{"compound": "hexagonal ordered Ta0.5Nb0.5B2", "space_group": "P6/mmm", "system": "superlattice with 2/2 periodicity", "method": "HSE06", "density of states within about 0.4 eV of the Fermi energy [states/eV per atom]": 0.289, "Voigt–Reuss–Hill shear modulus [GPa]": 224.2, "Young's modulus E in the Hill approximation [GPa]": 544.3, "elastic tensor component C11 [GPa]": 654.4, "elastic tensor component C12 [GPa]": 125.3, "elastic tensor component C13 [GPa]": 202.5}